Calculated properties

As2TeS2 [R-3m]
functional: r2SCAN+rVV10
average volume per atom: 22.9 Å3/atom

CdSbS2Cl [Pnma]
functional: r2SCAN+rVV10
formation energy per atom: -0.77 eV atom⁻¹

cobaltite (CoAsS), (010) facet, no spin
functional: r2SCAN+rVV10
ionization energy: 5.59 eV

tetragonal PtS
functional: HSE06
calculated minimum vertical gap between the valence and conduction bands: 1.76 eV
measured: band gap 0.64 eV (thermal gap)

ZrAl2Si [I-4m2]
functional: phonons alone in r2SCAN, at 300 K
r2SCAN electron mean free path at 300 K, including any spin-orbit correction: 12.6 nm
phonon-limited electrical resistivity at 300 K: 33.66 micro-ohm cm

sulvanite-type Cu3VTe4 [P-43m]
functional: r²SCAN
formation energy per atom: -0.31 eV atom⁻¹

NaInSn2 [P212121]
functional: r2SCAN+rVV10
modulus of rigidity: 21 GPa
elastic modulus: 52 GPa

ZrTi3As2 [I4mm]
functional: r2SCAN+rVV10
median-to-maximum ratio of the plasma frequencies along the three principal axes: 1
solar absorptance of a flat surface: 44 %
luminous transmittance in daylight (10 nm film): 28 %
plasmonic quality factor −ε1/ε2 at 633 nm: 0.10
633 nm reflectivity: 55 %
absolute reflectance anisotropy between polarizations at 633 nm: 2 points

Sr2Pt2Cu [Immm]
functional: r²SCAN
modulus of rigidity: 33 GPa
elastic modulus: 87 GPa

Zn2Ge3O8 [P4332]
functional: r2SCAN0
calculated VBM–CBM gap: 5.99 eV

tetragonal Fe3B [I-4]
functional: r²SCAN
average volume per atom: 9.9 Å3/atom

NaHg7 [Fm-3m]
functional: anisotropic Eliashberg theory in PBEsol
remark: relaxed again to a volume 9% smaller than its try's
superconducting transition temperature from anisotropic Eliashberg theory: 3.2 K

ZrP2Se6 [R3]
functional: r2SCAN+rVV10
formation energy per atom: -0.59 eV atom⁻¹

Cd3(TeO3)2Cl2 [C2/m]
functional: DD-r2SCANH with spin-orbit coupling
excess of the smallest direct bandgap over the fundamental bandgap at the DD-r2SCANH level: 0.02 eV

YFe6Ga6 [Immm]
functional: r²SCAN
average volume per atom: 14.2 Å3/atom

CsCuCdS2 [I-4m2]
functional: HSE06
average volume per atom: 25.3 Å3/atom

Rh7B3 [P63mc]
functional: r²SCAN
density ρ: 10.78 g/cm³
energy relative to the most stable decomposition products: 19 meV/atom
E_coh: 5.93 eV atom⁻¹
electronic DOS g(EF): 0.96 per eV per atom
measured: density 10.823 g/cm³ (X-ray)

K4CdO3 [Cc]
functional: TASK
excess of the minimum direct energy gap over Eg (DFT, TASK functional): 0.00 eV

ZrW7(112) slab [P4/mmm]
functional: r2SCAN+rVV10
surface energy per unit area: 3.51 J/m2

GaTiTaO6 [P42nm]
functional: HSE06
calculated minimum vertical gap between the valence and conduction bands: 3.51 eV

CaGa [Cmcm]
functional: r2SCAN+rVV10
magnetic moment per atom: 0.00 Bohr magnetons per atom

8H-Ba2CrTaO6
functional: Boltzmann equation in r2SCAN
fractional contribution of intermode tunnelling to κph at T = 300 K from the phonon Boltzmann equation in r2SCAN: 7.80 %
mode-averaged phonon linewidth normalized by frequency at 300 K with the r2SCAN meta-GGA: 1.3 %

Sc2O2S(0001) slab [P-3m1]
functional: r²SCAN
surface energy per unit area: 1.01 J/m2

CaRh2Si [Pnma]
functional: r²SCAN
average volume per atom: 16.6 Å3/atom